DFT results

crystal	symmetry	case	functional	result
Al2O6SrZr	R32, rhombohedral	lattice fixed to that of BaAl2ZrO6	PBEsol	calculated electronic band gap 3.5 eV
HfZrO4 (HZO)	Pmmn, orthorhombic	ε_[010] = +2%, uniaxial	PBE	distance from Zr to its farthest first-shell neighbor 2.095 Å; mean strain normal to the load axis -0.645 %
S3SbSc	Cm, monoclinic	P = 1 GPa	PBE+D3(BJ)	calculated electronic band gap 0.5 eV
O6PbSr2Ti	Fm-3m, cubic	-	HSE06	calculated min. direct gap 3.470 eV
In3N4Sc	Pm, monoclinic	-	PBEsol	conduction-band effective mass 0.14 m_e
AgFeO4Sn	Pmc2_1, orthorhombic	-	PBE+U	enthalpy of formation -1.5 eV atom⁻¹
Al4CoNiPt2	I4mm, tetragonal	under biaxial strain of +2% in the (001) plane, other dimensions fixed	PET-OMat-S (machine-learned potential)	elastic strain energy 9.866 meV per atom; average in-plane stress (σxx + σyy)/2 (tensile > 0) 5.654 GPa
Cu4GaIn3O8	P2/m, monoclinic	P = 12 GPa	PBE	calculated min. direct gap 0.533 eV